free-standing rutile (P42/mnm) TiO2(110) slab with 6 cation layers, 2x1 cell, bare film, In-doped at 2 Ti sites with 1 O vacancy, cell area 38 Å², dopants in the 2nd cation layer; LDA on r²SCAN+rVV10 geometries (remark: the same calculation in r2SCAN+rVV10 missed its lab check); In dopant segregation energy referenced to the mid-film position, negative for favorable segregation -0.202 eV per In
unsupported (10-10) nanosheet of 6 cation layers taken from the wurtzite polymorph of AlN (P6_3mc), 3×2 cell, bare, 1 In_Al per 92 Å² cell, dopants in the outermost cation layer; r²SCAN on r²SCAN+rVV10 geometries (remark: the same calculation in r2SCAN+rVV10 missed its lab check); In dopant segregation energy referenced to the mid-film position, negative for favorable segregation -0.756 eV per In